At the MACE-MPA-0 (machine-learned potential) level, Si3NbO8 in Cmmm shows a formation energy of -2.00 eV/atom.
According to WC, CrReO6 in P4/mmm has a density of states within about 0.2 eV of the Fermi level of 0.289 states/eV per atom.
At the HSE06+D3 level, C6H18SSi2 in C2/c (at 4 GPa) shows a lattice constant a of 17.49 Å, a lattice constant b of 5.138 Å, a lattice constant c of 10.71 Å, a density of 1.379 g/cm³, a mean distance to the nearest neighbour of 1.182 Å and a shortest distance from H to its first shell of neighbours of 1.085 Å.
At the SG4 level, Al2SnN in P63/mmc (on the lattice of Sc2SnN) shows a density of states within about 0.2 eV of the Fermi level of 0.489 states/eV per atom.
According to r2SCAN, AlTa4W5 in P4/mmm has a density of 16.73 g/cm³, a mean distance to the nearest neighbour of 2.770 Å, a lattice constant a of 3.281 Å, a lattice constant c of 15.41 Å and a mean distance from the Al site to its 8 nearest neighbours of 2.688 Å.
According to HISS, SrRh2SiGe in Cm has a density of states within about 0.4 eV of the Fermi level of 0.207 states/eV per atom.
According to HSE06, BaLi4Sb2 in R-3m has a calculated smallest direct gap of 1.675 eV and a hole mass (harmonic mean over directions) of 0.330 m_e.
At the HSE06 level, Pr3Sn in Pm-3m shows a density of states within about 0.2 eV of the Fermi level of 0.685 states/eV per atom, a spin polarisation near the Fermi level of 12.23 % and a largest spin moment on one atom of 2.488 μB.
According to PBEsol, Y2Co2In in P4/mbm has a bulk modulus of 92 GPa.
According to r2SCAN+D3(BJ), InGa5Te3Se3 in Cm (at 1.5 GPa) has a calculated band gap of 1.22 eV.
At the LDA level, Sn2HgS3 in I4/mmm shows a volume of 21.7 Å³/atom.
At the BLYP level, MgTe in F-43m shows a hole mass (harmonic mean over directions) of 0.431 m_e.
At the r2SCAN level, Pd2PtB2 in C2 shows a formation energy of -0.21 eV/atom.
At the PBEsol level, HfZrPt2Pd4 in P4/mmm shows a lowest optical phonon at the zone centre (negative if imaginary) of 99.67 cm⁻¹.
According to r2SCAN, Zr3Bi2Sb in Cmcm (-1.5% uniaxial strain along [010]) has a volume of 24.6 Å³/atom.
According to MACE-MPA-0 (machine-learned potential), CdPb4Te5 in I4/mmm has a volume of 34.2 Å³/atom.
At the rev-vdW-DF2 level, CN2OSe2 in P2_12_12_1 shows a volume of 18.2 Å³/atom.
At the r2SCAN level, MgCoC4N4Se4 in I-4 (remark: doubtful) shows a hole mass (harmonic mean over directions) of 2.659 m_e.
At the MACE-MPA-0 (machine-learned potential) level, ThCuNO in P4/nmm shows a formation energy of -1.63 eV/atom.
At the PBEsol level, Sn7Te in Fm-3m shows a formation energy of 0.01 eV/atom.
According to MACE-MPA-0+D3(BJ) (machine-learned potential), SrCu2O2 in I41/amd (+2.25% uniaxial strain along [110]) has an energy relative to the unstrained cell of 1.243 meV/atom and a uniaxial stress, positive in tension of 1.222 GPa.
According to HSE06, Ba3ScAlO6 in Cmcm has a calculated band gap of 3.18 eV.
At the PBEsol level, CrWB4 in P6/mmm shows a lowest optical phonon at the zone centre (negative if imaginary) of -45.62 cm⁻¹.
At the LDA level, YGaO3 in R3c shows a calculated band gap of 3.78 eV.
At the PET-OMat-S (machine-learned potential) level, Ru2CoPt4Cu in P4/mmm shows a volume of 14.2 Å³/atom.
According to r2SCAN, Fe6GaGe2 in P-62m (remark: doubtful: it relaxed to a cell whose proportions differ from the given one's by over 8%) has a formation energy of 0.03 eV/atom.
At the PBEsol+DMFT level, LuCo in Cmcm shows a largest lasting moment of a d shell in the paramagnet of 0.148 μB, a largest instantaneous moment of a d shell of 1.318 μB and a mass enhancement of the quasiparticles of 1.330.
According to r2SCAN, BaBi2 in Cmcm has a density of states within about 0.2 eV of the Fermi level of 0.276 states/eV per atom and an energy relative to the P21/m structure of 34.79 meV/atom.
According to SevenNet-l3i5 (machine-learned potential), In4AlN4Sb in Imm2 has a formation energy of -0.09 eV/atom.
At the rVV10 level, Pb2In2S3Po2 in P-3m1 shows a formation energy of -0.41 eV/atom.
According to vdW-DF2, Mg7Sn in P-6m2 has a formation energy of -0.01 eV/atom.
At the LDA level, HgMg3Se2Te2 in R3m shows a hole mass (harmonic mean over directions) of 0.216 m_e.